{"compound": "amorphous SiO2 with 4.1 OH/nm²", "system": "HfI4 adsorbed on a full inhibitor layer of acetic acid (bound by AcOH + OH* → C2H3O2* + H2O; 3.4 per nm²), less one molecule per cell,, in-plane cell area 1.45 nm²", "method": "transition-state theory on HSE06-D3(BJ)//r2SCAN+rVV10", "remark": "not checked against measurements; one patch of a glass that a learned potential made; the slab has a lower form; with estimated vibrations", "Arrhenius activation energy of molecular desorption at 250 °C [eV]": 1.63, "base-10 logarithm of the rate constant for desorption of the intact molecule in s⁻¹ at 150 °C": -1.2, "base-10 logarithm of the rate constant for desorption of the intact molecule in s⁻¹ at 250 °C": 2.6, "base-10 logarithm of the rate constant for desorption of the intact molecule in s⁻¹ at 350 °C": 5.1}